First-principles data

the oxidation of the Si–H bond in SiH2F-H by HO2⁻ in water (3 further explicit waters, etchant at 1 mol/L, multistep oxidation) was studied in PBE0-D3(BJ)/SMD//B3LYP-D4 (remark: this method missed its lab check; the change with temperature is unreliable), where its log10 of the Eyring rate constant per bond (s⁻¹) at 80 °C and 1 M etchant equals 4.7.
Within LC-ωPBE-D3(BJ)/SMD//B3LYP-D4, H3O⁺-mediated hydrolysis of the Si–C bond of the SiC or SiCO model cluster Si(OH)3-CH(SiH3)2 in water (3 further explicit waters, etchant at 1 mol/L, dissociative path) (remark: this method missed its lab check; the change with temperature is unreliable; probably too high, as the hydronium must stay beside the bond) is found to have a log10 of the Eyring rate constant per bond (s⁻¹) at 80 °C and 1 M etchant of -15.4 and a log10 of the Eyring rate constant per bond (s⁻¹) at 160 °C and 1 M etchant of -12.2.
the aqueous oxidation of the Si-Si bond of SiH3-SiH3 (a cluster model of silicon) by H2O2 with F⁻ (3 further explicit waters, etchant at 1 mol/L, its parts already together, multistep oxidation) was studied in r2SCAN-D4/SMD//B3LYP-D4 (remark: this method missed its lab check; the change with temperature is unreliable), where its log₁₀(k_TST/s⁻¹) per bond (80 °C, [preassociated etchant] = 1 M) equals 2.5.
Within ωB97M-V/C-PCM//B3LYP-D4, the breaking of the silicon–silicon bond in Si(SiH3)F2-SiH3 (a molecular model of silicon) by the F⁻ anion with the NH4⁺ cation in water (3 further explicit waters, etchant at 1 mol/L, its parts already together, associative path) (remark: this method missed its lab check; the change with temperature is unreliable) is found to have a log₁₀(k_TST/s⁻¹) per bond (80 °C, [preassociated etchant] = 1 M) of 4.0.
the aqueous oxidation of the Si-H bond of Si(SiH3)(NH2)(OH)-H (a cluster model of silicon with nitrogen) by H2O2 (3 further explicit waters, etchant at 1 mol/L, multistep oxidation) was studied in DLPNO-CCSD(T)/CBS//B3LYP-D4 plus ωB97M-V/SMD solvation (remark: this method missed its lab check; the change with temperature is unreliable; probably overstates the barrier, as another protonated group would leave first), where its log10 of the Eyring rate constant per bond (s⁻¹) at 80 °C and 1 M etchant equals -0.3.
Within ωB97M-V/C-PCM//B3LYP-D4, the breaking of the silicon-silicon bond in SiH2(SiH3)-SiH3 (a molecular model of silicon) by the H2F3⁻ ion in water (3 further explicit waters, etchant at 1 mol/L, associative path) (remark: this method missed its lab check; the change with temperature is unreliable) is found to have a log10 of the Eyring rate constant per bond (s⁻¹) at 80 °C and 1 M etchant of -4.4.
the aqueous cleavage of the B-O bond of BF2-OSi(OH)3 (a cluster model of borosilicate glass) by water (3 further explicit waters, in pure water, associative path) was studied in r2SCAN-D4/SMD//B3LYP-D4 (remark: this method missed its lab check; the change with temperature is unreliable), where its base-10 logarithm of the per-bond Eyring rate (s⁻¹) in neat water at 80 °C equals 6.2 and its base-10 logarithm of the per-bond Eyring rate (s⁻¹) in neat water at 160 °C equals 7.6.
Within r2SCAN-D4/SMD//B3LYP-D4, Ge–Ge oxidation in Ge(GeH3)(OH)2–GeH3 (Ge cluster model) by CH3CO3H(aq) (3 further explicit waters, etchant at 1 mol/L, multistep oxidation) (remark: this method missed its lab check; the change with temperature is unreliable; ωB97M-V's barriers for Ge and SiGe are far above those from measured etch rates) is found to have a log10 of the Eyring rate constant per bond (s⁻¹) at 80 °C and 1 M etchant of 1.9.